Computed values

1. cubic Co [Fm-3m, No. 225], fully relaxed (111)[11-2] shear deformation: DFT-PBEsol (remark: past the first instability in PBEsol) frequency of the softest non-translational phonon mode in a small supercell under 10.5% shear strain (negative values denote imaginary modes) -1.71 THz, frequency of the softest non-translational phonon mode in a small supercell under 12.2% shear strain (negative values denote imaginary modes) -2.54 THz